{"formula": "SrCa2Zn2", "sg": "P4/mbm", "xc": "DFT-r2SCAN", "remark": "metallic, and in good metals electrons carry most of the heat", "Pugh's ratio B/G": 2.06, "compressional wave velocity [km/s]": 3.70, "shear sound velocity [km/s]": 2.01, "average sound velocity [km/s]": 2.24, "T_Debye [K]": 214, "κL,min [W m⁻¹ K⁻¹]": 0.44}
{"formula": "YTlTe2", "sg": "R-3m, No. 166", "xc": "r2SCAN+rVV10", "VB1–VB2 splitting [eV]": 0.93}